copper cobalt oxide CuCo₃O₆ (C2/m, no. 12), double counting: following, bands: r2scan, kelvin: 600 by r2SCAN+DMFT at 600 K → resistivity's change with a tenth of the assumed scattering rate 31 %, paramagnet's electronic thermal conductivity at 600 K by DMFT 1.2 W/(m K)
intermetallic FeNi₈ (I4/mmm, no. 139), j: 0.2, double counting: fixed, bands: r2scan, kelvin: 600 by r2SCAN+DMFT at 600 K with J = 0.2 eV and a fixed double counting → resistivity's change with a tenth of the assumed scattering rate 49 %
intermetallic ScFe (Pm-3m, no. 221), double counting: fixed, bands: r2scan, kelvin: 600 by r2SCAN+DMFT at 600 K with a fixed double counting → resistivity's change with a tenth of the assumed scattering rate 71 %
manganese nickel aluminum boride Mn₂NiAl₂B₂ (P2/m, no. 10), double counting: fixed, bands: r2scan, kelvin: 600 by r2SCAN+DMFT at 600 K with a fixed double counting → resistivity's change with a tenth of the assumed scattering rate 49 %
Dy4VMn3BeB15 (Pm), double counting: fixed, bands: r2scan, kelvin: 600 by r2SCAN+DMFT at 600 K with a fixed double counting → resistivity's change with a tenth of the assumed scattering rate 45 %, paramagnet's electronic thermal conductivity at 600 K by DMFT 3.9 W/(m K)
FeCo₄Ni₂CuB₄ (Pm, no. 6), double counting: fixed, bands: r2scan, kelvin: 600 by r2SCAN+DMFT at 600 K with a fixed double counting → resistivity's change with a tenth of the assumed scattering rate 25 %, paramagnet's electronic thermal conductivity at 600 K by DMFT 15.7 W/(m K)
Co2TaAl (Fm-3m), double counting: fixed, bands: r2scan, kelvin: 600 by r2SCAN+DMFT at 600 K with a fixed double counting → resistivity's change with a tenth of the assumed scattering rate 41 %
Mn2Co4InSn (R-3m), double counting: fixed, bands: r2scan, kelvin: 600 by r2SCAN+DMFT at 600 K with a fixed double counting → resistivity's change with a tenth of the assumed scattering rate 18 %, paramagnet's power factor at 600 K by DMFT 0.4 μW/(cm K²), paramagnet's electronic thermal conductivity at 600 K by DMFT 9.1 W/(m K)
barium iron arsenide BaFe₂As₂ (I4/mmm, no. 139) by r2SCAN+DMFT at 600 K with a fixed double counting → resistivity's change with a tenth of the assumed scattering rate 17 %, paramagnet's electronic thermal conductivity at 600 K by DMFT 5.8 W/(m K)
cobalt zinc boride Co₇ZnB₄ (Amm2, no. 38) by r2SCAN+DMFT at 600 K with a fixed double counting → resistivity's change with a tenth of the assumed scattering rate 47 %
V2MnCo2NiSb3 (Imm2), double counting: fixed, bands: r2scan, kelvin: 600 by r2SCAN+DMFT at 600 K with a fixed double counting → resistivity's change with a tenth of the assumed scattering rate 37 %, paramagnet's power factor at 600 K by DMFT 31.6 μW/(cm K²), paramagnet's electronic thermal conductivity at 600 K by DMFT 1.8 W/(m K)
Cu3NiO6 (Cmmm) by r2SCAN+DMFT at 600 K → resistivity's change with a tenth of the assumed scattering rate 66 %